Simulation summary

crystal, system, method, effective coordination number of Sr, mean bond length of Sr [Å], effective coordination number of Zr, mean bond length of Zr [Å], effective coordination number of O, mean bond length of O [Å]
polar Pca2₁ phase of ZrO2 with 3.12 cat.% Sr and compensating vacancies on 1.56% of O sites, "(001) film at -2% biaxial strain, one quasi-random Zr31SrO63 cell", r2SCAN+rVV10, 6.2, 2.429, 6.7, 2.128, 3.4, 2.128